Within a mean-field microkinetic model on RPBE//rev-vdW-DF2 (worse than guessing on published processes), two-step thermal ALD of TaN (TaCl5 pulse, then N2H4 pulse) on N-terminated ε-TaN(10-11) (doses: 10 Pa for 2 s then 100 Pa for 10 s, with 5 s purges) (remark: this model missed its lab check; the model lacks some of a nitride's states, so a lack of growth may be false; no growth of TaN; that may be false, as this functional puts deposition too far uphill) is found to have a net N growth per cycle (100 °C) of 0.00 atoms/nm², a net Ta growth per cycle (100 °C) of 0.00 atoms/nm², a net N growth per cycle (200 °C) of 0.011 atoms/nm², a net Ta growth per cycle (200 °C) of 0.0066 atoms/nm², a net N growth per cycle (400 °C) of -0.036 atoms/nm² and a net Ta growth per cycle (400 °C) of -0.036 atoms/nm².
thermal atomic layer deposition of TiN from TiCl4 followed by N2H4 on the mixed N/Ti-terminated TiN(100) surface (doses: 10 Pa for 2 s then 100 Pa for 10 s, with 5 s purges) was studied in a mean-field microkinetic model on rev-vdW-DF2 (worse than guessing on published processes) (remark: this model missed its lab check; the model lacks some of a nitride's states, so a lack of growth may be false; whether it grows is reversed if a metal atom can join or leave the film with one halogen; no growth of TiN; that may be false, as this functional puts deposition too far uphill), where its net N growth per cycle (400 °C) equals 0.00 atoms/nm² and its net Ti growth per cycle (400 °C) equals 0.00 atoms/nm².